First-principles data

| Compound | System | Method | Remark | Result |
|---|---|---|---|---|
| amorphous In-Ga-Zn oxide (In:Ga:Zn = 3:2:1) | O atom (bonded to 2 In and 1 Ga; 3.77 Å from the defect) at interstitial H (charge +1; as a hydroxyl; nearest metals Ga at 2.5 Å, In at 2.7 Å, Zn at 2.8 Å, Ga at 3.1 Å and In at 3.1 Å) | LAK on r²SCAN geometries | such values missed their lab check; a learned potential made the glass; includes a lasting rearrangement of the glass | ¹⁷O quadrupolar coupling constant C_Q -3.49 MHz |
| a-In–Ga–Zn–O with cation ratio In:Ga:Zn = 1:2:1 | O atom (bonded to 2 In and 1 Ga at 1.82 to 2.18 Å), defect-free, melt-quenched sample 6 | HSE06 on r²SCAN geometries | such values missed their lab check; a learned potential made the glass | ¹⁷O quadrupolar coupling constant C_Q 5.52 MHz |
| amorphous Ga-Zn oxide (Ga:Zn = 2:1) | O atom (bonded to 1 Ga and 2 Zn; 2.75 Å from the defect) at interstitial H (charge -1; as H on metal; nearest metals Ga at 1.6 Å, Ga at 2.7 Å, Zn at 3.0 Å, Zn at 3.0 Å and Ga at 3.1 Å) | LAK on r²SCAN geometries | such values missed their lab check; a learned potential made the glass; usually not the lowest form at this charge | ¹⁷O quadrupolar coupling constant C_Q 4.75 MHz |
| amorphous In-Ga oxide (In:Ga = 3:1) | O atom (bonded to 2 In and 1 Ga; 3.25 Å from the defect) at an O vacancy (charge 0; the missing O was bonded to 2 In and 1 Ga; nearest metals In at 1.9 Å, In at 2.1 Å, Ga at 2.1 Å, In at 3.4 Å and In at 3.5 Å) | r2SCAN | such values missed their lab check; a learned potential made the glass; it may ionize in a larger cell | ¹⁷O quadrupolar coupling constant C_Q 5.58 MHz; quadrupolar asymmetry parameter ηQ 0.21 |